r2SCAN predicts that the (20-1) surface of Ba2Ag3In (Cm) has a specific surface energy of 0.45 J/m².
r2SCAN+rVV10 gives Si3As4 (P-43m, cubic) a V/N of 21.4 Å³/atom.
r2SCAN+rVV10 gives Th3Al4 (Immm, orthorhombic) a bulk modulus of 81 GPa.
HSE06 predicts that Ba7SnNb4V4O24 (C2) has a maximum local magnetic moment of 1.51 μ_B, a μ0M of 0.00 T and a ferromagnetic stabilization energy relative to the lowest competing magnetic order of -10 meV per magnetic atom.
r2SCAN+rVV10 predicts that Li3MgAl2 (P21/m, monoclinic) has a ρ of 1.58 g/cm³, a signed distance to the hull of all other phases (positive above) of 53 meV per atom, a cohesive energy (E_coh) of 2.47 eV atom⁻¹ and a N(EF) of 0.27 per eV per atom.
r2SCAN gives the (20-21) surface of ScFeGe (P-62m) a specific surface energy of 1.60 J/m².
r2SCAN gives the (10-11) surface of Er2Zr3Sn4 (P63/mcm, hexagonal) a WF of 3.73 eV.
r2SCAN gives BeB2C2 (Pmmn) a V/N of 7.8 Å³/atom.
r2SCAN gives YIr2O6 (P-31m) a V/N of 12.5 Å³/atom.
the study of adsorption in HSE06+D4 (starting from r2SCAN+rVV10's structures) predicts that the (130) surface of KCuZrS3 (Cmcm, orthorhombic) has an adsorption energy of hydrogen from HSE06 with the D4 dispersion correction of 0.65 eV.
DD-RSH-CAM with spin-orbit coupling predicts that ScInS3 (I41md) has a calculated energy band gap of 2.31 eV.
r2SCAN+D4 gives the (001) surface of Te (I4/mmm, tetragonal) a specific surface energy of 0.14 J/m².
r2SCAN gives YAg7Al5 (Imm2, orthorhombic) a bulk modulus of 101 GPa.
HSEsol gives Ag8In8Te15Se (C2, monoclinic) a heat of formation of -0.38 eV atom⁻¹.
r2SCAN gives BaCa3Ti4O12 (P4/mmm) a formation energy of a surface O vacancy of 5.18 eV.
r2SCAN+rVV10 gives Hg2BeTe3 (Cc, monoclinic) a V/N of 29.9 Å³/atom.